{"formula": "Ni6ZnIn", "sg": "P-6m2", "case": "spins alternating (0001) planes", "xc": "DFT (PBEsol)", "net magnetic moment [μB/atom]": 0.0}
{"formula": "CoPd₅", "sg": "No. 187", "case": "(0001) biaxial strain, ε = -0.8%", "xc": "MVS", "net magnetic moment [μB/atom]": 0.6}
{"formula": "Pd₄Mn₅", "sg": "No. 71", "xc": "HLE17", "remark": "not the ground state", "net magnetic moment [μB/atom]": 2.4}
{"formula": "BaCo₂F₆", "sg": "No. 162", "xc": "hybrid DFT (HSE06)", "net magnetic moment [μB/atom]": 0.7}
{"formula": "C₆H₁₅Cl₃CuN₂O", "sg": "No. 33", "case": "at 0.5 GPa", "xc": "DFT (LDA)", "remark": "doubtful: the run may have ended in a false, metastable or unconverged electronic or spin state", "net magnetic moment [μB/atom]": 0.0}
{"formula": "NiV2O6", "sg": "Cmmm", "xc": "DFT (r2SCAN)", "net magnetic moment [μB/atom]": 0.2}
{"formula": "OsCl₄", "sg": "No. 65", "case": "+2% (001) biaxial strain, out-of-plane dimension fixed", "xc": "BEEF-vdW", "net magnetic moment [μB/atom]": 0.0}
{"formula": "NpCo2", "sg": "R-3m", "xc": "PBEsol+SOC", "net magnetic moment [μB/atom]": 0.0}
{"formula": "RbCo₃O₆", "sg": "No. 12", "case": "(010) biaxial strain, ε = +2%", "xc": "BEEF-vdW", "net magnetic moment [μB/atom]": 0.2}
{"formula": "Mn₄VFeSi₂N₂", "sg": "No. 97", "xc": "TASK", "net magnetic moment [μB/atom]": 1.2}
{"formula": "FeCo3Pd", "sg": "P-1", "case": "+1.5% uniaxial strain along [010]", "xc": "DFT (PBEsol)", "net magnetic moment [μB/atom]": 1.6}
{"formula": "DyFe₃B₂", "sg": "No. 191", "xc": "hybrid DFT (HSE06)", "remark": "doubtful: a reported test of magnetic order or of stability may not show what is said of it", "net magnetic moment [μB/atom]": 1.9}